Calculated properties

When Ga₄TeSeS₂ in P3m1 is calculated with DFT-r2SCAN (remark: doubtful: it includes the strain energy of another functional's geometry), the formation energy is -0.6 eV per atom. When Al₄P₃Sb in Amm2 is calculated with DFT-PBEsol (remark: doubtful: it includes the strain energy of another functional's geometry), the formation energy is -0.4 eV per atom. We ran PET-MAD-S 1.6 (machine-learned potential) on GaAl₅N₅As in P3m1 (remark: doubtful: it includes the strain energy of another functional's geometry) and found that its formation energy is -1.1 eV per atom. We ran DFT-PBEsol on VNi₅Co₄ in P4/mmm and found that its formation energy is 0.1 eV per atom. We ran WC on Ga₄P₂AsSb in Cm (remark: doubtful: it includes the strain energy of another functional's geometry) and found that its formation energy is -0.3 eV per atom. When RbLaRu₂O₆ in P4/mmm is calculated with DFT-PBE, the formation energy is -1.7 eV per atom. When Ge₂Sc₂Se₅ in P-3m1 is calculated with rev-vdW-DF2, the formation energy is -1.0 eV per atom. We ran LAK on LaScO3 in P3m1 (remark: doubtful: it includes the strain energy of another functional's geometry) and found that its formation energy is -3.7 eV per atom. When ScRe₅Sn₂C₂ in I4/mmm is calculated with DFT (LDA) (remark: doubtful: it includes the strain energy of another functional's geometry), the formation energy is 0.3 eV per atom. When Na8SeS3 in Pm-3m is calculated with DFT-PBE, the formation energy is -1.1 eV per atom. We ran r2SCAN+D3(BJ) on InGa2Sb2As in Cm (remark: doubtful: it includes the strain energy of another functional's geometry) and found that its formation energy is -0.2 eV per atom. When 1T-PdSe₂ is calculated with DFT-PBEsol (remark: doubtful: it includes the strain energy of another functional's geometry), the formation energy is -0.3 eV per atom.